First-principles data

Compound & System & Method & Remark & Mean position above E_v of the Ta d level in the conduction band [eV] & Energy above the valence band edge of the bottom of the conduction-band Ta d level [eV] & Upper edge of the tantalum d resonance in the conduction band with respect to the valence-band maximum [eV] & Fractional occupation of the Ta d level in the conduction band [%] & Ta character of the Ta d level in the conduction band [%] \\
\hline
InGaZnO4 (R3m) with Ta on 6.25% of the In sites (7.7×10²⁰ cm⁻³) & crystal with Ga and Zn in separate layers, periodic array of neutral dopants, at the undoped r2SCAN lattice, no spin-orbit coupling & TASK on r2SCAN geometries & not checked against measurements & 4.23 & 3.96 & 4.42 & 1.0 & 62 \\